Calculated properties

* NaCu3TiSe4 [P-43m, cubic]: HSE06 calculated band gap 2.4 eV